Computed values

Compound; Space group; Theory; S-wave velocity of the polycrystalline material [km/s]; Debye temperature (elastic) [K]
Li3H3ICl2Br3; Cm; PBEsol; 1.304; 152.2
Cu2ZnSnSe2S2; Cmm2; MACE-MPA-0 (machine-learned potential); 2.105; 250.4